Zr$_{2}$HfSe$_{3}$Te$_{3}$ in P31m
functional: HSE06+D3(BJ)
remark: doubtful: it includes the strain energy of another functional's geometry
mixing enthalpy with respect to P3m1 ZrSeTe and P3m1 HfSeTe: 0.161 meV per atom